Calculated properties

We ran r2SCAN+rVV10 on the (20-1) surface of Tl2Cu2Hf3Se8 in C2/m (ending in Tl over Se, from the bulk band edges) and found that its valence band maximum below the vacuum level is 4.34 eV.
When Ba2La2Co4O11(001) in Pmmm (top layer Co2O3, then 2 O, from the bulk band edges) is calculated with r2SCAN, the valence band maximum below the vacuum level is 5.52 eV.